Calculated properties

crystal, symmetry, case, theory, remark, result
Mn2Cd2AsPI2, P3m1, 2 + 2 superlattice, GGA-PBE, -, volume per atom 24.6 Å3/atom
CdI2, -, "two-dimensional (2D) nanosheet, two layers, parallel, I over a deeper I", HSE06@PBE, -, electron affinity 3.63 eV
Sn2SeS3, C2, -, r²SCAN, doubtful, hole effective mass (harmonic mean over directions) 0.670 m0
Pb3CdSe4, C2/m, -, MACE-MPA-0 (machine-learned potential), -, ΔH_f -0.54 eV/atom
Pd2Fe2CoPtNi2, Pmmm, 1 + 1 superlattice, revPBE, -, electronic DOS in a window of about ±0.4 eV centered on the Fermi energy 0.847 states/eV per atom; spin polarisation near the Fermi level -56.42 %; highest spin moment of any atom 3.164 μ_B
PdRuCo8, P2/c, 2 + 2 superlattice, r²SCAN, doubtful: it includes the strain energy of another functional's geometry, ΔH_f 0.09 eV/atom
In3AlPNSb2, Pmm2, 1 + 1 superlattice, GGA-PBEsol, -, average distance from P to its 2 nearest neighbors 2.501 Å
AgCuNiSn, Pm, 4 + 4 superlattice, GGA-PBE, -, volume per atom 16.0 Å3/atom
TiGaAl2Sb2As2, Pmm2, 4 + 4 superlattice, GGA-PBE, -, total magnetic moment per atom 0.12 Bohr magnetons per atom
InGaS2, -, "two-dimensional (2D) nanosheet, two layers, turned 180°, S over S", PBE+D3, doubtful, ionization potential (IP) 5.80 eV
Sc2TaNbAuAg, Cm, 2 + 2 superlattice, SevenNet-0 (machine-learned potential), -, volume per atom 19.6 Å3/atom
GeBrI, -, "sheet, two layers, parallel, I over Ge", rev-vdW-DF2, doubtful, ionization potential (IP) 6.60 eV
AlGaPAs, R3m, 2 + 2 superlattice, MACE-MPA-0 (machine-learned potential), -, volume per atom 22.1 Å3/atom
CuAl2S4, -, "two-dimensional (2D) nanosheet, two layers, turned 180°, S over S", PBE+D3, -, electronic DOS in a window of about ±0.2 eV centered on the Fermi energy 0.298 states/eV per atom; adhesion energy between the two layers 0.532 J/m²
Ti4Ta2AlCrC4, P-3m1, 2 + 2 superlattice, PET-OMat-S (machine-learned potential), -, bulk modulus 200 GPa
Ta2MoWCN, P2/m, 2 + 2 superlattice, r²SCAN, -, electronic DOS in a window of about ±0.4 eV centered on the Fermi energy 0.445 states/eV per atom
ThBi3, Pm-3m, -, r²SCAN, -, ΔH_f -0.36 eV/atom
HfZrSO, P-6m2, 2 + 2 superlattice, GGA-PBEsol, -, ΔH_f -1.99 eV/atom
CuPt-ordered Ga2SbAs, R3m, -, GGA-PBEsol, -, electronic DOS in a window of about ±0.4 eV centered on the Fermi energy 0.049 states/eV per atom
TaNbW2C2N2, Pmm2, 3 + 3 superlattice, GGA-PBEsol, -, ΔH_f -0.77 eV/atom
ZrSeTe, -, "two-dimensional (2D) nanosheet, two layers, turned 180°, Te over a hollow", GGA-PBE, doubtful: the smearing may have much effect on the result, ionization potential (IP) 5.31 eV
GaSe, -, "two-dimensional (2D) nanosheet, two layers, turned 180°, Se over Ga", HSE06@PBE, -, computed minimum direct band gap 2.286 eV
PtNiSi, F-43m, -, MACE-MPA-0 (machine-learned potential), -, bulk modulus 173 GPa
HfTiTaNbN4, P2/m, 1 + 1 superlattice, SevenNet-0 (machine-learned potential), -, ΔH_f -1.40 eV/atom
Al2TeSe, -, "two-dimensional (2D) nanosheet, two layers, parallel, Se over Te", DFT-LDA, doubtful, ionization potential (IP) 5.07 eV
Ru2IrCo, I4/mmm, -, r²SCAN, doubtful: it includes the strain energy of another functional's geometry, ΔH_f 0.15 eV/atom
In2Ga2Sb3As, Pm, 2 + 2 superlattice, GGA-PBE, -, "ρ 5.318 g/cm3; average nearest-neighbor distance 2.680 Å; unit-cell edge length a 7.695 Å; cell length b 4.470 Å; c-axis length 14.69 Å; ∠(a, c) of the conventional cell 90.06 °"
TiSiGe2, P-4m2, -, r²SCAN, -, electronic DOS in a window of about ±0.4 eV centered on the Fermi energy 0.390 states/eV per atom
Fe2NiPtB4, Pm, 1 + 1 superlattice, GGA-PBE, -, computed electronic band gap 0.00 eV
InAlSb2, R3m, -, GGA-PBE, -, ΔH_f -0.13 eV/atom
MnFeNi2Ge2, P-6m2, 2 + 2 superlattice, optB86b-vdW, -, volume per atom 12.2 Å3/atom
MgCl2, -, "two-dimensional (2D) nanosheet, two layers, turned 180°, Cl over Cl", r2SCAN+D4, -, electron affinity 1.82 eV